{"compound": "TlInSn2Bi2", "space_group": "Pm", "system": "2/2 superlattice", "method": "HSE", "remark": "doubtful: it includes the strain energy of another functional's geometry", "enthalpy of formation [eV per atom]": 0.12}
{"compound": "ScCu2Al3", "space_group": "P6/mmm", "method": "GGA-PBEsol", "enthalpy of formation [eV per atom]": -0.34}